DFT results

compound; symmetry; case; functional; remark; result
amorphous SiO2 with 4.1 OH per nm²; -; "reaction O-H* + MoF6 → O-MoF5* + HF at a full inhibitor layer of ethanol (bound by EtOH + OH* → C2H5O* + H2O; 3.4 per nm²), less one molecule per cell,, 1.45 nm² cell, gas at 10 Pa"; transition-state theory on r2SCAN+rVV10; "not checked against measurements; one patch of a glass that a learned potential made; the slab has a lower form; with estimated vibrations"; "log10 of the net rate per site in s⁻¹, ignoring competing reactions (250 °C) -2.6; log10 of the net rate per site in s⁻¹, ignoring competing reactions (400 °C) -2.2; log10 of the net rate per site in s⁻¹, ignoring competing reactions (550 °C) -2.0"
the gas-phase dissociative electron attachment e⁻ + TaF5(SMe2) → TaF5⁻ + Me2S; -; -; B2GP-PLYP-D3(BJ)//ωB97X-D3(BJ); not checked against measurements; thermochemical threshold energy at 0 K -0.02 eV
formation of adsorbed atomic Zn and adsorbed N(CH3)2 from Zn(N(CH3)2)* on W(110); -; -; optB88-vdW//rev-vdW-DF2; the same calculation in rev-vdW-DF2 missed its lab check; activation barrier from the adsorbed reactant 0.06 eV
bare Ru(0001); -; ordered monolayer of the sulfonic acid C12H26O3S (R-SO3H → RSO3* + ½ H2, R = dodecyl), 4.54 molecules per nm², 2 per cell; optB88-vdW on rev-vdW-DF2 geometries; not checked against measurements; reaction energy per molecule (from the uncoated surface and the gas, negative if favourable) -3.23 eV
ZnO; -; H–Cu complex (H_{i}–Cu_{Zn}), charge 0, atom: O with 1 H at 0.99 Å and 3 Zn at 2.03 to 2.04 Å, 1.0 Å from the defect; PBEsol ΔSCF on r2SCAN geometries; such values missed their lab check; core-level O 1s binding-energy shift (relative to the perfect crystal) 1.46 eV
I-covered Cu(111) at a coverage of 9.1 I atoms/nm², starting from the clean surface; -; removal of one surface atom as CuI2(g), surface unit cell of 0.66 nm²; rev-vdW-DF2//r2SCAN+rVV10; "not checked against measurements; a rebuilt layer, which a real surface needn't reach; an upper bound"; removal energy (at the easiest site found, with any ligands taken from the surface) 0.92 eV
low-density a-InGaZnO4 model with ρ = 5.24 g·cm⁻³; -; O atom (bonded to 1 In, 1 Ga and 1 Zn at 1.79 to 2.06 Å), quenched sample no. 5, free of defects; LAK on r2SCAN geometries; "such values missed their lab check; a learned potential made the glass; the sign means little, as η is near 1"; quadrupole coupling C_Q of ¹⁷O -3.70 MHz
Si44N62H26 supercell representing amorphous SiN:H with 20 at% H; -; reaction Si-H + H2 → Si-H + H2 of one molecule with one Si-H bond, one representative 1.47 Å bond, attacked Si coordinated by 1 H and 3 N, leaving H by 1 Si; rev-vdW-DF2 on r2SCAN+rVV10 geometries; "not checked against measurements; the glass is a bond-switching model"; energy of the molecule beside the bond before it reacts (relative to the free gas and the empty glass) -0.02 eV
Hf; P6_3/mmc; I1 stacking fault on (0001); RPBE on r2SCAN geometries; not checked against measurements; fault energy 169 mJ/m²
gas-phase reaction Zr(NMe2)2(OH)2 → Zr(NMe2)2(OH) + OH; -; -; PBE0-D3(BJ); not checked against measurements; "bond dissociation enthalpy at 298 K 505.5 kJ/mol; reaction entropy at 298 K and 1 bar 138 J/(mol K)"
amorphous Ga-Zn oxide (Ga:Zn = 2:1); -; "Ga atom (neighbours O at 1.83, 1.83, 1.87 and 1.87 Å; nearest metal Ga at 2.94 Å; 2.49 Å from the defect) at an O vacancy holding two H (charge +1; as two H on metals; the missing O was bonded to 2 Ga and 2 Zn; nearest metals Ga at 2.2 Å, Zn at 2.4 Å, Ga at 2.4 Å, Zn at 2.6 Å and Ga at 3.6 Å)"; LAK on r2SCAN geometries; "a learned potential made the glass; this form is never the stable one in HSE06"; "net s spin on the atom (in its PAW sphere) -0.002 electrons; net p spin on the atom (in its PAW sphere) -0.004 electrons; net d spin on the atom (in its PAW sphere) -0.001 electrons"
the gas-phase dissociative electron attachment e⁻ + AsCl2(OtBu) → AsCl(OtBu) + Cl⁻; -; -; r2SCAN-D4//ωB97X-D3(BJ); not checked against measurements; thermochemical threshold energy at 0 K -0.25 eV
amorphous indium gallium zinc oxide with an atomic ratio of In:Ga:Zn = 5:1:3; -; "O atom (bonded to 3 In and 1 Zn; 3.81 Å from the defect) at interstitial H (charge +1; as a hydroxyl; nearest metals Zn at 2.2 Å, Ga at 2.5 Å, In at 2.7 Å, In at 2.7 Å and In at 2.7 Å)"; HSE06 on r2SCAN geometries; "such values missed their lab check; a learned potential made the glass; the structure isn't a minimum in HSE06"; quadrupole coupling C_Q of ¹⁷O -1.66 MHz
reaction Al(N(CH3)2)2(Me-amd)* → Al(N(CH3)2)2* + Me-amd* on Al-terminated RuAl(100); -; Me-amd: N,N'-dimethylacetamidinate; rev-vdW-DF2; the saddle is mainly another motion than the bond's breaking; "Al-N distance in the transition state (breaking bond) 3.02 Å; magnitude of the transition state's imaginary frequency (rigid slab) 43 cm-1; net Bader charge on the adsorbate in the transition state -0.74 e; zero-point correction to the forward barrier -0.06 eV"
the fcc Cu(111) / B20 PdAl(001) junction; -; listed from the bottom up, matched at 17:4 surface cells, strained by up to 1.7%, each crystal's close-packed rows turned from the last one's by 5°; r2SCAN meta-GGA; an idealized interface; "interlayer spacing (between the lower Cu and the upper PdAl) 2.39 Å; shortest Cu-Al distance (between the lower Cu and the upper PdAl) 2.37 Å; shortest Cu-Pd distance (between the lower Cu and the upper PdAl) 2.46 Å"
amorphous indium gallium zinc oxide with an atomic ratio of In:Ga:Zn = 1:3:6; -; "O atom (neighbours Zn at 1.96 Å (which has 4 O), In at 2.05 Å (5 O), Zn at 2.09 Å (5 O), Zn at 2.27 Å (4 O); 2.55 Å from the defect) at interstitial H (charge -1; as H on metal; nearest metals Zn at 1.6 Å, Zn at 1.7 Å, Ga at 2.3 Å, Zn at 2.8 Å and In at 3.1 Å)"; LAK on r2SCAN geometries; "such values missed their lab check; a learned potential made the glass; usually not the lowest form at this charge"; "quadrupole coupling C_Q of ¹⁷O -3.26 MHz; field-gradient asymmetry η 0.54"